Simulation summary

| Formula | Case | Theory | Remark | Fermi-referenced Ir 4f7/2 XPS binding energy calibrated to a single measured peak [eV] | Ir 4f7/2 chemical shift referenced to the substrate's own Ir 4f7/2 line [eV] |
|---|---|---|---|---|---|
| (2×2)-O_fcc/Ir(111) at θ_O = 0.25 | surface Ir atom (bonded to 9 Ir, and to I of the adsorbate; 1.2 Å below the adsorbate-free surface's top heavy atom) beside intact adsorbed HI, areal coverage of 0.98 per square nanometer | RPBE ΔSCF on r2SCAN+rVV10 geometries | its lab check passed, but had no case like this; at best metastable, as a reacted form is lower | 60.39 | -0.42 |